Crystal & Symmetry & Functional & Result \\
\hline
Al1 Pd4 Pt4 & No. 139 & r2SCAN & Re(ε) at 633 nm -17; imaginary part of the dielectric function at 633 nm 18 \\
LiCdGaF6 & P-31c & HSE06 & theoretical minimum direct band gap 6.87 eV; theoretical SOC-corrected band gap 6.85 eV \\
Co1 S1 Sn1 & No. 31 & r2SCAN & elastic stiffness C11 165 GPa; elastic stiffness C12 106 GPa; elastic stiffness C13 51.7 GPa; elastic stiffness C22 195 GPa; elastic stiffness C23 62.8 GPa; elastic stiffness C33 256 GPa \\
Ca1 Ga1 Mg1 Pt1 & No. 12 & r2SCAN & platinum 5d occupation number per atom 9.3; centre of gravity of the occupied Pt 5d states with respect to the Fermi energy -3.49 eV; gallium 4s occupation number per atom 1.4; centre of gravity of the occupied Ga 4s states with respect to the Fermi energy -6.25 eV; gallium 4p occupation number per atom 2.5; centre of gravity of the occupied Ga 4p states with respect to the Fermi energy -2.90 eV \\